First-principles data

We ran r2SCAN+rVV10 on the reaction Si-O + NH3 → Si-NH2 + H-O of one molecule with one Si-O bond in non-crystalline CaMgSi<sub>2</sub>O<sub>6</sub> (at one 1.68 Å bond picked as typical, with the attacked Si bonded to 4 O, and the leaving O to 2 Si and 1 Mg at angles of 96° and 126° to the bond, in the product) (remark: a learned potential made the glass; other bonds change too) and found that its distance between the attacked Si and the leaving O is 2.79 angstrom, its distance of the molecule's nitrogen atom from the attacked silicon atom is 1.75 angstrom, its distance between the attacking molecule's nitrogen and the transferring hydrogen is 2.90 angstrom and its distance between the leaving O and the transferred H is 1.00 angstrom.